Calculated properties

[DD-PBE0 on HSE06 geometries] rutile (TiO2), H interstitial neighboring Ga incorporated on the Ti sublattice, charge -1, spin 1/2, about C1 symmetry, nucleus: O with 3 Ti at 1.87 to 2.04 Å, 2.04 Å from the atom with the most spin: isotropic ¹⁷O hyperfine coupling a = 5.04 MHz, axial ¹⁷O hyperfine coupling b (A∥ = a + 2b) = -2.39 MHz, net spin on the atom (in its Voronoi cell) = 0.013 electrons
[r2SCAN on HSE06 geometries] monoclinic ZrO2 in P21/c, monoclinic, Ag incorporated on the Zr sublattice, charge +2, spin 1/2, about C1 symmetry, nucleus: O with 4 Zr at 2.16 to 2.28 Å, 2.54 Å from the atom with the most spin (remark: a lower, rearranged state exists; in a test radical the isotropic part was over 25% off the all-electron value): isotropic ¹⁷O hyperfine coupling a = -7.66 MHz, axial ¹⁷O hyperfine coupling b (A∥ = a + 2b) = -6.01 MHz